Calculated properties

Mo2S3Se, nanosheet
functional: HSE06@PBE
ionization potential: 5.83 eV

boron nitride, nanosheet
functional: r²SCAN+D3(BJ)
ionization potential: 6.03 eV

Bi2GeTe4, nanosheet, uniaxial strain of -1% in the sheet plane, transverse to the shortest primitive vector
functional: HSE06@PBE
remark: doubtful
ionization potential: 4.82 eV

S3SeZr2, nanosheet
functional: rSCAN
ionization potential: 6.39 eV

MoO6W, nanosheet
functional: DFT (LDA)
remark: doubtful
ionization potential: 8.45 eV

GST-124, nanosheet, in-plane strain: +1%, biaxial
functional: DFT-PBE
remark: doubtful
ionization potential: 4.64 eV

WMoS3Se, sheet
functional: PBE0@PBE
remark: doubtful
ionization potential: 6.44 eV

diantimony trisulfide, nanosheet, uniaxial strain of +1.6% parallel to the shortest primitive vector, no Poisson relaxation
functional: SCAN
ionization potential: 6.12 eV